AlAs2In3NP [Amm2]
functional: DFT-LDA
theoretical band gap Eg: 0.00 eV

NiPd5 [Cmmm]
functional: HSE06 hybrid DFT
theoretical band gap Eg: 0.00 eV

Cd2InPN4 [Pmn21]
functional: r2SCAN meta-GGA
theoretical band gap Eg: 0.57 eV

WMo3S6Te2 [P3m1], -1.2% biaxial strain in the (0001) plane
functional: r2SCAN+SOC
theoretical band gap Eg: 0.44 eV

Cd4SSeTe2 [P-42m]
functional: HSE06 hybrid DFT
theoretical band gap Eg: 1.36 eV

PbNb2GaSb2 [P-4m2]
functional: mBEEF
theoretical band gap Eg: 0.00 eV

AlAs3Ga2 [P3m1]
functional: HSE06 hybrid DFT
theoretical band gap Eg: 1.48 eV

Mg2ZnO3 [I4/mmm], +2.4% uniaxial strain along [110], other dimensions held
functional: evGW0@PBEsol
theoretical band gap Eg: 4.70 eV